First-principles data

ωB97M-V/C-PCM//B3LYP-D4 run on the aqueous cleavage of the Si-O bond of Si(OH)2F-OSiH3 (a cluster model of SiO2) by HF, no further explicit waters, etchant at 1 mol/L, associative path (remark: this method missed its lab check) finished: Gibbs energy barrier at 25 °C (largest rise from the reactants or any minimum reached first) = 97.3 kJ/mol, log10 of the Eyring rate per bond in s⁻¹ (25 °C, 1 mol/L of etchant) = -4.3
LC-ωPBE-D3(BJ)/SMD//B3LYP-D4 run on the aqueous cleavage of the Si-Ge bond of Si(OSiH3)2(GeH3)-GeH3 (a cluster model of SiGe under its native oxide) by F⁻, 3 further explicit waters, etchant at 1 mol/L, associative path (remark: this method missed its lab check; rough, as its top isn't a saddle; ωB97M-V's barriers for Ge and SiGe are far above those from measured etch rates) finished: Gibbs energy barrier at 25 °C (largest rise from the reactants or any minimum reached first) = 66.6 kJ/mol, log10 of the Eyring rate per bond in s⁻¹ (25 °C, 1 mol/L of etchant) = 1.1
ωB97M-V/SMD//B3LYP-D4 run on the aqueous cleavage of the Si-C bond of Si(OH)3-C(SiH3)3 (a cluster model of SiC or SiCO) by water, 3 further explicit waters, in pure water, an alternative to the lowest path found, associative path (remark: this method missed its lab check) finished: Gibbs energy barrier at 25 °C (largest rise from the reactants or any minimum reached first) = 128.4 kJ/mol
LC-ωPBE-D3(BJ)/SMD//B3LYP-D4 run on breaking of the Ga-As bond in a cluster model of GaAs, Ga(OH)2(H2O)-AsH2, on reaction with OH⁻ in the aqueous phase, 3 further explicit waters, etchant at 1 mol/L, hydrolysis (remark: this method missed its lab check; the metal has fewer neighbors than in many solids, so may react far more easily than its film; the metal may hold too few waters; ωB97M-V's barriers on metals are below measured ones) finished: Gibbs energy barrier at 25 °C (largest rise from the reactants or any minimum reached first) = 85.3 kJ/mol, log10 of the Eyring rate per bond in s⁻¹ (25 °C, 1 mol/L of etchant) = -2.2
r²SCAN-D4/SMD//B3LYP-D4 run on the aqueous cleavage of the Ti-N bond of Ti(OH)3-NH2 (a cluster model of the oxidised surface of a nitride of Ti) by HCl, 3 further explicit waters, etchant at 1 mol/L, its parts already together, a path on which the metal first binds the new group (remark: this method missed its lab check; a lower path may exist; the metal has fewer neighbors than in many solids, so may react far more easily than its film; the metal may hold too few waters; ωB97M-V's barriers on metals are below measured ones) finished: Gibbs energy barrier at 25 °C (largest rise from the reactants or any minimum reached first) = 107.3 kJ/mol, log10 of the Eyring rate per bond in s⁻¹ (25 °C, 1 mol/L of preassociated etchant) = -6.0
ωB97M-V/SMD//B3LYP-D4 run on the aqueous cleavage of the Si-O bond of Si(OH)F2-OSiH3 (a cluster model of SiO2) by HF2⁻, 6 further explicit waters, etchant at 1 mol/L, an alternative to the lowest path found, associative path (remark: this method missed its lab check) finished: Gibbs energy barrier at 25 °C (largest rise from the reactants or any minimum reached first) = 36.3 kJ/mol
ωB97M-V/C-PCM//B3LYP-D4 run on the aqueous cleavage of the Ge-O bond of Ge(OH)2F-OSiH3 (a cluster model of SiGe's oxide) by H3PO4, 3 further explicit waters, etchant at 1 mol/L, an alternative to the lowest path found, associative path (remark: this method missed its lab check) finished: Gibbs energy barrier at 25 °C (largest rise from the reactants or any minimum reached first) = 55.4 kJ/mol
PBE0-D3(BJ)/SMD//B3LYP-D4 run on breaking of the Ta-O bond in a cluster model of Ta2O5, TaO(OH)2-OTaO(OH)2, on reaction with H2PO4⁻ in the aqueous phase, 3 further explicit waters, etchant at 1 mol/L, an alternative to the lowest path found, a path on which the metal first binds the new group (remark: this method missed its lab check; rough, as a constrained structure stands in for a saddle; the metal has fewer neighbors than in many solids, so may react far more easily than its film; the metal may hold too few waters; ωB97M-V's barriers on metals are below measured ones; forms with a further bridge, which can be much lower, were left out) finished: Gibbs energy barrier at 25 °C (largest rise from the reactants or any minimum reached first) = 59.7 kJ/mol
PBE0-D3(BJ)/SMD//B3LYP-D4 run on aqueous cleavage of the Si-N bond of Si(OH)-NH at a corner of the cage Si4(NH)6, whose other corners bear H (a cluster model of silicon nitride) by acid hydrolysis with H3O⁺, 3 further explicit waters, etchant at 1 mol/L, associative path (remark: this method missed its lab check; ωB97M-V's Si-N barriers are far below those from measured etch rates) finished: Gibbs energy barrier at 25 °C (largest rise from the reactants or any minimum reached first) = 24.7 kJ/mol, log10 of the Eyring rate per bond in s⁻¹ (25 °C, 1 mol/L of etchant) = 8.5
ωB97M-V/C-PCM//B3LYP-D4 run on the aqueous cleavage of the Si-O bond of Si(OH)3-OSiH3 (a cluster model of SiO2) by H2SO4, 3 further explicit waters, etchant at 1 mol/L, its parts already together, associative path (remark: this method missed its lab check) finished: Gibbs energy barrier at 25 °C (largest rise from the reactants or any minimum reached first) = 65.0 kJ/mol, log10 of the Eyring rate per bond in s⁻¹ (25 °C, 1 mol/L of preassociated etchant) = 1.4
ωB97M-V/C-PCM//B3LYP-D4 run on the aqueous cleavage of the Si-F bond of SiH(SiH3)2-F (a cluster model of silicon after a halogen's etch) by acid hydrolysis with H3O⁺, 3 further explicit waters, etchant at 1 mol/L, an alternative to the lowest path found, direct path with no adduct (remark: this method missed its lab check; rough, as a constrained structure stands in for a saddle; probably too high, as the hydronium must stay beside the bond) finished: Gibbs energy barrier at 25 °C (largest rise from the reactants or any minimum reached first) = 103.2 kJ/mol
ωB97M-V/SMD//B3LYP-D4 run on aqueous cleavage of the Si-O bond of Si(OH)3-OC2H5 (a cluster model of deposited SiO2) by acid hydrolysis with H3O⁺, 3 further explicit waters, etchant at 1 mol/L, associative path (remark: this method missed its lab check; probably too high, as the hydronium must stay beside the bond) finished: Gibbs energy barrier at 25 °C (largest rise from the reactants or any minimum reached first) = 67.6 kJ/mol, log10 of the Eyring rate per bond in s⁻¹ (25 °C, 1 mol/L of etchant) = 0.9, log10 of the second-order Eyring rate constant per bond in L mol⁻¹ s⁻¹ (25 °C, dilute limit) = 0.9
r²SCAN-D4/SMD//B3LYP-D4 run on Si–N bond-breaking reaction between HF2⁻ and a cluster mimicking silicon nitride (Si(OH)F2-NHSiH3) under aqueous conditions, 3 further explicit waters, etchant at 1 mol/L, associative path (remark: this method missed its lab check; ωB97M-V's Si-N barriers are far below those from measured etch rates) finished: Gibbs energy barrier at 25 °C (largest rise from the reactants or any minimum reached first) = 15.5 kJ/mol, log10 of the Eyring rate per bond in s⁻¹ (25 °C, 1 mol/L of etchant) = 10.1
PBE0-D3(BJ)/SMD//B3LYP-D4 run on aqueous cleavage of the Ge-Si bond of Ge(OSiH3)2(SiH3)-SiH3 (a cluster model of SiGe under its native oxide) by F⁻, 3 further explicit waters, etchant at 1 mol/L, an alternative to the lowest path found, associative path (remark: this method missed its lab check; rough, as a constrained structure stands in for a saddle; ωB97M-V's barriers for Ge and SiGe are far above those from measured etch rates) finished: Gibbs energy barrier at 25 °C (largest rise from the reactants or any minimum reached first) = 141.4 kJ/mol
ωB97M-V/SMD//B3LYP-D4 run on aqueous cleavage of the Si-O bond of Si(OH)2-O in the ring Si(OH)2O(SiH2O)3 (a cluster model of SiO2) by HF with H3O⁺, 3 further explicit waters, etchant at 1 mol/L, its parts already together, associative path (remark: this method missed its lab check) finished: Gibbs energy barrier at 25 °C (largest rise from the reactants or any minimum reached first) = 59.2 kJ/mol, log10 of the Eyring rate per bond in s⁻¹ (25 °C, 1 mol/L of preassociated etchant) = 2.4
LC-ωPBE-D3(BJ)/SMD//B3LYP-D4 run on the aqueous oxidation of the Ge-Si bond of Ge(SiH3)(OH)2-SiH3 (a cluster model of SiGe) by H2O2, 3 further explicit waters, etchant at 1 mol/L, multistep oxidation (remark: this method missed its lab check; ωB97M-V's barriers for Ge and SiGe are far above those from measured etch rates) finished: Gibbs energy barrier at 25 °C (largest rise from the reactants or any minimum reached first) = 110.6 kJ/mol, log10 of the Eyring rate per bond in s⁻¹ (25 °C, 1 mol/L of etchant) = -6.6
r²SCAN-D4/SMD//B3LYP-D4 run on aqueous-phase silicon–nitrogen bond scission by two HF in silicon nitride modeled as the Si(NH2)3-NH2 cluster, 3 further explicit waters, etchant at 1 mol/L, its parts already together, an alternative to the lowest path found, associative path (remark: this method missed its lab check; ωB97M-V's Si-N barriers are far below those from measured etch rates) finished: Gibbs energy barrier at 25 °C (largest rise from the reactants or any minimum reached first) = 42.8 kJ/mol
ωB97M-V/C-PCM//B3LYP-D4 run on the aqueous cleavage of the Si-O bond of Si(OSiH3)2(CH3)-OSiH3 (a cluster model of a low-k organosilicate) by acetic acid, 3 further explicit waters, etchant at 1 mol/L, direct path with no adduct (remark: this method missed its lab check) finished: Gibbs energy barrier at 25 °C (largest rise from the reactants or any minimum reached first) = 107.6 kJ/mol, log10 of the Eyring rate per bond in s⁻¹ (25 °C, 1 mol/L of etchant) = -6.1
PBE0-D3(BJ)/SMD//B3LYP-D4 run on Ga–As bond cleavage in GaCl2(H2O)-AsH2 (a cluster model of GaAs) by HCl in aqueous solution, 3 further explicit waters, etchant at 1 mol/L, its parts already together, an alternative to the lowest path found, a path on which the metal first binds the new group (remark: this method missed its lab check; the vibrations don't confirm a saddle; the metal has fewer neighbors than in many solids, so may react far more easily than its film; the metal may hold too few waters; ωB97M-V's barriers on metals are below measured ones) finished: Gibbs energy barrier at 25 °C (largest rise from the reactants or any minimum reached first) = 28.7 kJ/mol
ωB97M-V/C-PCM//B3LYP-D4 run on the aqueous cleavage of the Si-N bond of Si(NHSiH3)F2-NHSiH3 (a cluster model of silicon nitride) by acid hydrolysis with H3O⁺, 3 further explicit waters, etchant at 1 mol/L, an alternative to the lowest path found, associative path (remark: this method missed its lab check; ωB97M-V's Si-N barriers are far below those from measured etch rates) finished: Gibbs energy barrier at 25 °C (largest rise from the reactants or any minimum reached first) = 53.4 kJ/mol
LC-ωPBE-D3(BJ)/SMD//B3LYP-D4 run on aqueous cleavage of the Si-Si bond of SiH2(OH)-SiH2BH3⁻ (a cluster model of boron-doped silicon) by OH⁻, 3 further explicit waters, etchant at 1 mol/L, associative path (remark: this method missed its lab check; continuum solvation is poor at so high a charge; B3LYP-D4 and ωB97M-V disagree, so the saddle may be misplaced) finished: Gibbs energy barrier at 25 °C (largest rise from the reactants or any minimum reached first) = 107.3 kJ/mol, log10 of the Eyring rate per bond in s⁻¹ (25 °C, 1 mol/L of etchant) = -6.0
ωB97M-V/SMD//B3LYP-D4 run on the aqueous cleavage of the Si-O bond of Si(OH)-O at a corner of the prism Si6O9, on the edge between its two triangles, whose other corners bear H (a cluster model of SiO2) by water, 3 further explicit waters, in pure water, associative path (remark: this method missed its lab check) finished: Gibbs energy barrier at 25 °C (largest rise from the reactants or any minimum reached first) = 96.3 kJ/mol, log10 of the Eyring rate per bond in s⁻¹ (25 °C, in pure water) = -4.1
ωB97M-V/SMD//B3LYP-D4 run on scission of the Si–N bond in a corner SiF-NH moiety of the Si4(NH)6 cage, a molecular model of silicon nitride with H substituents at the remaining corners, by aqueous F⁻, 3 further explicit waters, etchant at 1 mol/L, associative path (remark: this method missed its lab check; ωB97M-V's Si-N barriers are far below those from measured etch rates) finished: Gibbs energy barrier at 25 °C (largest rise from the reactants or any minimum reached first) = 59.1 kJ/mol, log10 of the Eyring rate per bond in s⁻¹ (25 °C, 1 mol/L of etchant) = 2.4, log10 of the second-order Eyring rate constant per bond in L mol⁻¹ s⁻¹ (25 °C, dilute limit) = 2.4
PBE0-D3(BJ)/SMD//B3LYP-D4 run on the aqueous cleavage of the Si-O bond of Si(OSiH3)F2-OSiH3 (a cluster model of SiO2) by HF2⁻, 3 further explicit waters, etchant at 1 mol/L, an alternative to the lowest path found, associative path (remark: this method missed its lab check) finished: Gibbs energy barrier at 25 °C (largest rise from the reactants or any minimum reached first) = 40.0 kJ/mol